formula & space group & system & theory & remark & result \\
\hline
amorphous HfO$_{2}$/amorphous InGaZnO$_{4}$ heterostructure & - & O atom (bonded to 2 Ga at 1.88 to 2.06 Å, 1 In at 2.22 Å and 1 Zn at 2.29 Å; 4.7 Å from the defect's centre; 1.6 Å into the amorphous InGaZnO4 from the interface) at a Ga vacancy with added 2 H (charge -1; 4.0 Å into the amorphous InGaZnO4 from the interface) in a stack & HSE06 ΔSCF & atoms' shifts narrowly missed their lab check; one small model of the interface; includes a wider rearrangement of the stack; the passivant doesn't stay bonded at the defect & O 1s BE shift vs. the same atom without the defect 0.64 eV \\
ZrSiO4 & I41/amd & La on Zr's site next to interstitial H, in its lowest form at each charge & HSEsol & the pair may not be bound; not checked against measurements & P$_{min}$ (q = -2, E$_{F}$ at VBM), lowest principal value of the elastic dipole tensor P$_{ij}$ (P > 0 for expansion) 26.3 eV; intermediate principal value of the force dipole tensor (elastic dipole, positive for dilation of the crystal) in the -2 charge state, E$_{F}$ at the valence band top 29.5 eV; highest elastic dipole principal value for the defect with charge -2, Fermi level at the top of the valence band (expansion positive) 33.1 eV \\
CH$_{3}$O on CO-precovered Mo(110) (12.5 CO/nm²) & - & lateral cell area: 1.12 nm² & RPBE//rev-vdW-DF2 & the same calculation in rev-vdW-DF2 missed its lab check on clean surfaces & formation energy taking CH$_{4}$(g), H$_{2}$O(g) and H$_{2}$(g) as reference states 1.94 eV; shift in adsorption energy vs. the clean surface (positive if weaker) 1.64 eV \\
amorphous InGaO_x (In/Ga = 1/2) & - & O atom (bonded to 3 Ga; 3.43 Å from the defect) at an O vacancy holding one H (charge +1; as H on metal; the missing O was bonded to 3 Ga; nearest metals Ga at 1.6 Å, Ga at 2.8 Å, Ga at 2.9 Å, In at 3.1 Å and Ga at 3.5 Å) & r²SCAN & such values missed their lab check; a learned potential made the glass & ¹⁷O quadrupolar coupling constant C_Q 5.38 MHz; electric-field-gradient (EFG) asymmetry η 0.36 \\
gaseous SbH2(NH2) & - & name: amidodihydridoantimony & binary-encounter-Bethe (BEB) theory on G0W0 levels//ωB97X-D3(BJ) & this method missed its lab check & maximum total ionisation cross section by electron impact 8.54 Å² \\
NH/TiN(111) (1 ML, bulk-continuation N sites) & - & Ti atom (in F3Ti; bonded to 3 F, and to N of the surface) of the adsorbed product of the step N-H* + TiF4 → N-TiF3* + HF, 1.08 nm⁻² coverage & PBEsol ΔSCF on r2SCAN+rVV10 geometries & its lab check passed, but had no case like this; an idealized termination; the product may have lower forms; less sure for a transition metal in a compound & Ti 2p3/2 binding energy shift relative to the substrate peak 1.46 eV \\
CO* dissociation to C* and O* on Ir(111) at a precoverage of 7.8 CO nm⁻² & - & lateral cell area: 1.03 nm² & r2SCAN+rVV10//rev-vdW-DF2 & not checked against measurements; the layer rearranges into a higher form than its reference, and a lower one may exist & reaction energy at infinite separation of the adsorbed species 1.36 eV \\
amorphous InGaZnO_x (In/Ga/Zn molar ratio 2/1/3) & - & O atom (neighbours Zn at 1.99 Å (which has 4 O), Zn at 2.04 Å (4 O), Zn at 2.06 Å (4 O), In at 2.21 Å (5 O); 3.72 Å from the defect) at interstitial H (charge -1; as H on metal; nearest metals Zn at 1.7 Å, Zn at 1.7 Å, Zn at 2.5 Å, Zn at 2.7 Å and In at 3.0 Å) & r2SCAN ΔSCF & not checked against measurements; a learned potential made the glass; usually not the lowest form at this charge; includes a lasting rearrangement of the glass; without the cell's charged background, about 0.2 eV higher per unit of positive charge & O 1s core-level binding energy shift relative to the O average in the defect-free film 0.37 eV \\
bulk ZnTe (F-43m) in which 1.56% of the tellurium sites are occupied by iodine (impurity density 2.8×10²⁰ cm⁻³) & - & periodic impurity array (q = 0), undoped r2SCAN+rVV10 latt. params., w/o SOC & TASK on r2SCAN geometries & not checked against measurements & VBM energy of the doped crystal relative to the pristine VBM, after alignment at the host cores -0.029 eV; VBM spectral weight 98 %; I-projected weight of the valence-band edge 0.3 %; E$_{C}$(doped) − E$_{C}$(undoped) with the host cores aligned -0.049 eV; conduction-band-edge spectral weight after doping 97 %; atom-projected weight of I at the conduction band edge E$_{C}$ 1.1 % \\
hydroxylated monoclinic HfO2(001), with 7.6 bridging OH per nm², after adding 7.6 HF per nm² & - & one impact of a neutral 25 eV Ar atom, incident at 0° to the surface normal, trajectory 1.80 Å from H (height 0.1 Å above the top) and 0.96 Å from F (depth 0.9 Å below the top), 0 K slab, snapshot at peak projectile force & r2SCAN molecular dynamics & the total energy wasn't well conserved; one trajectory, not a mean & projectile kinetic energy 13.45 eV \\
bare wurtzite ZnO(10-10) surface & - & F atom (in FN; bonded to N) of reacted NF3 (split into FN (on O) and 2 × F (on Zn)), 0.75 nm⁻² coverage & PBEsol ΔSCF on r2SCAN+rVV10 geometries & its lab check passed, but had no case like this; other products may be lower; less sure, as electrons probably drifted into a level that the hole pulls down & E$_{B}$(F 1s) (adsorbate-free surface E$_{vac}$ = 0, calibrated to one experimental line) 690.63 eV \\
corundum (alumina) & - & molybdenum interstitial ($\mathrm{Mo_{i}}$), charge +1, spin 1/2, about Ci symmetry, nucleus: O with 4 Al at 1.87 to 2.11 Å and 1 Mo at 2.14 Å, 2.14 Å from the atom with the most spin, mean of 2 alike & PBEsol on HSE06 geometries & - & isotropic hyperfine interaction with the oxygen-17 nucleus 0.59 MHz; ¹⁷O anisotropic HFCC A$_{aniso}$ (A∥ = A$_{iso}$ + 2A_aniso) -2.72 MHz; ¹⁷O quadrupole coupling constant 1.71 MHz; Voronoi spin population of the atom 0.021 electrons \\
O$_{2}$(ads) → 2 O(ads) on the Ru(0001) surface with a preadsorbed Me-amd coverage of 3.1 nm⁻² & - & 1.59 nm² cell, Me-amd: N,N'-dimethylacetamidinate & harmonic transition-state theory on RPBE//rev-vdW-DF2 & any barrier to entering the layer is left out & log10 of the unblocked reaction probability per gas-surface encounter at 300 °C (no blocking by the layer) 0.0 \\
the aqueous cleavage of the Ti-N bond of Ti(OH)3-NH2 (a cluster model of the oxidised surface of a nitride of Ti) by HF & - & 3 further explicit waters, etchant at 1 mol/L, a path on which the metal first binds the new group & PBE0-D3(BJ)/SMD//B3LYP-D4 & this method missed its lab check; includes the metal's uptake of water; the metal may hold too few waters & G(TS1) − G(separated reactants) for Ti–F formation at 25 °C 7.4 kJ/mol; Gibbs energy with respect to the infinitely separated reactants of the intermediate with the bond intact and a new group other than water coordinated to the metal at 25 °C -36.2 kJ/mol; ΔG‡(TS2) with respect to the separated reactants for Ti–N bond scission at 25 °C -7.4 kJ/mol \\
bare InP(110) & - & surface P atom (bonded to H and 3 In; 0.4 Å below the adsorbate-free surface's top heavy atom) beside the adsorbed product of the step H2 → H* + H* (H2 dissociates at a bond to H), coverage 0.68 per nm² & PBEsol ΔSCF on r2SCAN+rVV10 geometries & its lab check passed, but had no case like this; the product may have lower forms & E$_{B}$(P 2p3/2) (adsorbate-free surface E$_{vac}$ = 0, calibrated to one experimental line) 134.18 eV; P 2p3/2 binding energy shift relative to the substrate peak 0.67 eV \\
2H-tungsten diselenide & - & vacancy-phosphorus pair ($\mathrm{v_{Se}}$–$\mathrm{P_{Se}}$), 2H polytype, at the measured lattice, charge -1, C1 symmetry, local vibrational mode: the 2nd highest of 3 & HSE & - & harmonic wavenumber 351 1/cm \\